Computed values

Crystal & Symmetry & Functional & Volume [Å³/atom] \\
\hline
L10 CuNi & P4/mmm & MEAM (force field) & 11.4 \\